DFT results

Mg2TiO4 (space group P-3m1) was studied in rigid-ion Morse (force field), where its min. optical phonon freq. at Γ (imag. as negative) equals -63.19 cm-1.
Si2HfMo2N5 (space group R3m) was studied in PET-OMat-S (machine-learned potential), where its min. optical phonon freq. at Γ (imag. as negative) equals -34.40 cm-1.
Na2BaNBr (space group P4/mmm) was studied in PBEsol, where its min. optical phonon freq. at Γ (imag. as negative) equals 38.01 cm-1.
PdNi$_2$ (space group I4/mmm) was studied in PBEsol, where its min. optical phonon freq. at Γ (imag. as negative) equals 153.3 cm-1.
Within LDA, Pb$_2$SeTe (space group R$\bar{3}$m) (+2% biaxial strain in the (0001) plane, other dimensions held) is found to have a min. optical phonon freq. at Γ (imag. as negative) of -32.31 cm-1.
ZrTi$_7$N$_4$ (space group Amm2) (-2% uniaxial strain along [001]) was studied in PET-MAD-S 1.6 (machine-learned potential), where its min. optical phonon freq. at Γ (imag. as negative) equals 127.0 cm-1.
Within PET-OMat-S (machine-learned potential), a 2D sheet of NbSSe (+2% biaxial strain in its plane) is found to have a min. optical phonon freq. at Γ (imag. as negative) of 152.5 cm-1.
Hg$_3$SeTe$_2$ (space group P3m1) (on the lattice of Cd3SeTe2) was studied in LDA, where its min. optical phonon freq. at Γ (imag. as negative) equals 16.95 cm-1.
Ta$_2$O$_5$ (space group Pmmn) (+2.25% biaxial strain in the (001) plane) was studied in PET-OMat-S (machine-learned potential), where its min. optical phonon freq. at Γ (imag. as negative) equals -83.28 cm-1.
InGaPAs (space group R3m) (+1.2% biaxial strain in the (0001) plane) was studied in GFN1-xTB (tight binding), where its min. optical phonon freq. at Γ (imag. as negative) equals 37.69 cm-1.
trigonal Se (space group P3221) (-2.4% biaxial strain in the (0001) plane) was studied in r2SCAN+rVV10, where its min. optical phonon freq. at Γ (imag. as negative) equals 116.0 cm-1.
Within PET-OMAD-S (machine-learned potential), BaZrTe$_3$ (space group Pnma) is found to have a min. optical phonon freq. at Γ (imag. as negative) of 31.23 cm-1.
Ga4TeSe2S (space group P3m1) was studied in PET-MAD-S 1.6+D3(BJ) (machine-learned potential), where its min. optical phonon freq. at Γ (imag. as negative) equals 19.86 cm-1.
HfTaO$_4$ (space group P$\bar{4}$m2) was studied in MACE-MPA-0 (machine-learned potential), where its min. optical phonon freq. at Γ (imag. as negative) equals -81.38 cm-1.
PdNiSi$_2$ (space group Pmn2$_1$) was studied in MACE-MPA-0 (machine-learned potential), where its min. optical phonon freq. at Γ (imag. as negative) equals 99.15 cm-1.
Within PBEsol+D3, Zn$_2$SeTe (space group Pmn2$_1$) is found to have a min. optical phonon freq. at Γ (imag. as negative) of 26.30 cm-1.
PbZnSSe (space group R3m) was studied in PET-OMat-S (machine-learned potential), where its min. optical phonon freq. at Γ (imag. as negative) equals 36.99 cm-1.
ZnHgS$_2$ (space group P$\bar{4}$m2) (+0.75% uniaxial strain along [100]) was studied in PBEsol, where its min. optical phonon freq. at Γ (imag. as negative) equals 42.45 cm-1.
alpha-Zr (space group P63/mmc) (-0.5% uniaxial strain along [0001]) was studied in PET-OMAD-S (machine-learned potential), where its min. optical phonon freq. at Γ (imag. as negative) equals 67.56 cm-1.
ScCuSTe (space group Pmm2) (-3% uniaxial strain along [001], other dimensions held) was studied in PET-OMat-S (machine-learned potential), where its min. optical phonon freq. at Γ (imag. as negative) equals 84.60 cm-1.
Within PET-OMAD-S (machine-learned potential), InScN$_2$ (space group P$\bar{4}$m2) is found to have a min. optical phonon freq. at Γ (imag. as negative) of 155.0 cm-1.
Within PET-MAD-S 1.6 (machine-learned potential), a 2D sheet of GeSSe is found to have a min. optical phonon freq. at Γ (imag. as negative) of 124.2 cm-1.
Within PBE, ScInAlN$_3$ (space group Imm2) is found to have a min. optical phonon freq. at Γ (imag. as negative) of -155.0 cm-1.
Within PET-OMat-S (machine-learned potential), PtAuNi$_2$Si$_2$ (space group P3m1) is found to have a min. optical phonon freq. at Γ (imag. as negative) of 75.45 cm-1.